DFT results

La2O2(O2) (No. 12), (001) surface plane, top layer O, then La, from the bulk band edges; HSE06; ionization potential: 6.1 eV
CsNiI3(10-11) slab (No. 194), top layer Cs (out of CsI), then 2 I, Ni, 2 I, CsI and Ni, from the bulk band edges; r2SCAN+U+rVV10; ionization potential: 4.8 eV
La2MgZnS5(010) slab (No. 36), top layer S, then Mg, from the bulk band edges; HSE06; ionization potential: 6.1 eV
RbReO4 (I41/a), (001) surface, ending in 2 O over RbRe, from the bulk band edges; r2SCAN; ionization potential: 7.9 eV
NdPS(100) slab (No. 62), top layer P, then NdS, from the bulk band edges; r2SCAN (remark: 4f levels left out); ionization potential: 4.3 eV
NaBeAs (P63/mmc), (11-24) surface, ending in NaBeAs over NaBeAs, from the bulk band edges; r2SCAN; ionization potential: 4.5 eV
Ba2InAlSe5(100) slab (No. 36), top layer Ba2InAlSe5, then Ba2InAlSe5, from the bulk band edges; HSE06; ionization potential: 5.3 eV
Ba5Mo2N7(111) slab (No. 2), top layer Ba, then Ba, N, N, N, 2 Ba, BaN, N, N and Mo, from the bulk band edges; r2SCAN (remark: The ionisation energy lies outside the usual range, so it may be wrong); ionization potential: 1.3 eV
RhAsO4 (I41md), (100) surface, ending in O over RhAsO2, from the bulk band edges; r2SCAN; ionization potential: 6.5 eV
AgAlTeS(110) slab (No. 9), top layer Ag, then Te, from the bulk band edges; r2SCAN+rVV10; ionization potential: 5.4 eV
Cs2Al2As2O7(010) slab (No. 44), top layer AlO, then As, from the bulk band edges; HSE06; ionization potential: 6.9 eV
Ag2PtF6(10-11) slab (No. 148), top layer F, then Ag, from the bulk band edges; HSE06; ionization potential: 8.1 eV
ordered CuAlTe0.5S1.5(11-1) slab (No. 5), top layer Cu, then 2 S, from the bulk band edges; r2SCAN; ionization potential: 5.6 eV
Al7BN8(021) slab (No. 8), top layer Al3BN4, then Al4N3, from the bulk band edges; r2SCAN; ionization potential: 6.9 eV
yttrium cyanamide(11-20) slab (No. 167), top layer CN4, then 2 C, from the bulk band edges; HSE06; ionization potential: 7.6 eV
BaMg2FeH8 (P-3m1), (10-10) surface, ending in MgH2 over 2 H, from the bulk band edges; r2SCAN; ionization potential: 4.2 eV
CuV4O11 (Cm), (010) surface, ending in CuV4O11 over CuV4O11, from the bulk band edges; r2SCAN; ionization potential: 7.8 eV
Sr3Zr2O7(100) slab (No. 139), top layer Sr3Zr2O7, then Sr3Zr2O7, from the bulk band edges; r2SCAN; ionization potential: 4.6 eV
Na4UO5 (I4/m), (001) surface, ending in Na4UO5 over Na4UO5, from the bulk band edges; r2SCAN; ionization potential: 4.3 eV
disodium calcium diphosphate(011) slab (No. 2), top layer Ca, then 2 O, from the bulk band edges; r2SCAN; ionization potential: 5.7 eV
β-AgCuPO4(001) slab, top layer Ag, then O, from the bulk band edges; r2SCAN; ionization potential: 6.1 eV
BaSrAuAs(111) slab (No. 216), top layer a half layer of Au, then Sr, from the bulk band edges; HSE06; ionization potential: 3.4 eV
C8H6Br2Cl2CuN4(001) slab (No. 14), top layer H (out of NH), then C, N (out of NH), H, C, C, Cl, NBr, C, CuH2, C, NBr, Cl, C, C, H, NH, C, C, NH and H, from the bulk band edges; HSE06; ionization potential: 6.1 eV
Ca2Fe7O11(001) slab (No. 12), top layer O, then Fe, from the bulk band edges; r2SCAN; ionization potential: 4.9 eV
cubic double perovskite barium yttrium niobate(100) slab, top layer YNbO4, then O, from the bulk band edges; HSE06; ionization potential: 6.1 eV
triarsenic acid(111) slab (No. 2), top layer H, then a half layer of O, a half layer of O and O, from the bulk band edges; r2SCAN+rVV10; ionization potential: 9.0 eV
Na2MgSn(0001) slab (No. 194), top layer Na, then MgSn, from the bulk band edges; HSE06; ionization potential: 2.4 eV
CuNiCr2O8 (C2/m), (100) surface, ending in O over O and Cr, from the bulk band edges; HSE06; ionization potential: 8.8 eV
SrAs2O6 (P63/mcm), (10-11) surface, ending in O over O and As, from the bulk band edges; r2SCAN; ionization potential: 8.2 eV
Ba2P7Cl(010) slab (No. 11), top layer a half layer of P, then P, Ba2P3Cl, P, 2 P and P, from the bulk band edges; r2SCAN+rVV10; ionization potential: 4.9 eV
ordered Mg0.5Cd0.5Te(001) slab (No. 115), top layer a half layer of Cd, then Te, from the bulk band edges; r2SCAN+rVV10; ionization potential: 5.7 eV
Ta4Rh5Sb5(312) slab (No. 82), top layer Ta2RhSb3 (out of Ta4Rh3Sb4), then Rh (out of RhSb) and Rh, from the bulk band edges; r2SCAN; ionization potential: 5.0 eV